First-principles data

We ran r²SCAN+rVV10 with HSE06 band edges on Te on I's site in PbIBr [Pnma] (remark: further charges may be stable) and found that its ε(+3/0) − E<sub>v</sub> is 0.94 eV, its E<sub>c</sub> − ε(+3/0) is 2.32 eV, its acceptor ionization energy (0/−1) is 1.11 eV and its E<sub>c</sub> − ε(0/−1) is 2.15 eV. We ran DD-RSH-CAM on interstitial H in HfAs8O18 [C2/c] and found that its ε(+1/−1) − E<sub>v</sub> is 4.22 eV and its E<sub>c</sub> − ε(+1/−1) is 2.60 eV. When a silicon-for-hafnium substitution adjacent to fluorine at an interstitial site (Si<sub>Hf</sub>–F<sub>i</sub>) in monoclinic hafnium oxide is calculated with HSE06 hybrid DFT (remark: the host may rearrange around Si_Hf–F_i(0); Si_Hf–F_i can rearrange into a lower defect), the acceptor ionization energy (0/−1) is 1.33 eV and the E<sub>c</sub> − ε(0/−1) is 4.36 eV. We ran DD-RSH-CAM on an aluminum-for-beryllium substitution (Al<sub>Be</sub>) in HgBeS<sub>2</sub> [Pna2<sub>1</sub>] and found that its ε(+1/0) − E<sub>v</sub> is 2.93 eV and its donor ionization energy (+1/0) is 0.02 eV. We ran HSE06 hybrid DFT on an antimony-for-germanium substitution (Sb<sub>Ge</sub>) in trigonal potassium hexafluorogermanate and found that its ε(+1/0) − E<sub>v</sub> is 5.70 eV, its donor ionization energy (+1/0) is 3.04 eV, its acceptor ionization energy (0/−1) is 6.04 eV and its E<sub>c</sub> − ε(0/−1) is 2.70 eV. When Ti on Ta's site in SrTaF7 [P21/m] is calculated with r²SCAN with HSE06 band edges, the ε(+1/0) − E<sub>v</sub> is 0.76 eV, the donor ionization energy (+1/0) is 7.08 eV, the acceptor ionization energy (0/−1) is 2.15 eV, the E<sub>c</sub> − ε(0/−1) is 5.70 eV, the ε(−1/−2) − E<sub>v</sub> is 7.53 eV and the E<sub>c</sub> − ε(−1/−2) is 0.32 eV. When a hafnium-for-cadmium substitution (Hf<sub>Cd</sub>) in wurtzite cadmium selenide [P6<sub>3</sub>mc] is calculated with HSE06 hybrid DFT (remark: further charges may be stable), the ε(+2/+1) − E<sub>v</sub> is 1.52 eV, the E<sub>c</sub> − ε(+2/+1) is 0.07 eV, the ε(+1/0) − E<sub>v</sub> is 1.57 eV and the donor ionization energy (+1/0) is 0.02 eV. We ran HSE06 hybrid DFT on a vacant oxygen site (Va<sub>O</sub>) in La<sub>2</sub>ZnTiO<sub>6</sub> (lanthanum zinc titanate) [P2<sub>1</sub>/c] (Wyckoff position 4e at (0.34, 0.22, 0.04)) and found that its ε(+2/+1) − E<sub>v</sub> is 3.16 eV, its E<sub>c</sub> − ε(+2/+1) is 1.52 eV, its ε(+1/0) − E<sub>v</sub> is 3.24 eV, its donor ionization energy (+1/0) is 1.44 eV, its acceptor ionization energy (0/−1) is 3.83 eV and its E<sub>c</sub> − ε(0/−1) is 0.85 eV. We ran DD-RSH-CAM on a sulfur-for-phosphorus substitution (S<sub>P</sub>) in RuSi<sub>4</sub>P<sub>4</sub> [P1] (position 1a, x/a = 0.16, y/b = 0.02, z/c = 0.32) and found that its ε(+1/−1) − E<sub>v</sub> is 1.81 eV and its E<sub>c</sub> − ε(+1/−1) is 0.28 eV. We ran r²SCAN with HSE06 band edges on interstitial H in RbSmO2 [R-3m] (remark: 4f levels left out) and found that its ε(+1/−1) − E<sub>v</sub> is 3.53 eV and its E<sub>c</sub> − ε(+1/−1) is 1.40 eV. When strontium on the hafnium site (Sr<sub>Hf</sub>) in Sr<sub>7</sub>Hf(BO<sub>3</sub>)<sub>6</sub> [R-3] is calculated with DD-RSH-CAM (remark: further charges may be stable), the ε(−1/−2) − E<sub>v</sub> is 2.69 eV and the E<sub>c</sub> − ε(−1/−2) is 5.60 eV. We ran HSE06 hybrid DFT on zinc on the copper site (Zn<sub>Cu</sub>) in CuZn<sub>2</sub>AlS<sub>4</sub> [I-42m] and found that its ε(+1/0) − E<sub>v</sub> is 3.04 eV and its donor ionization energy (+1/0) is 0.04 eV.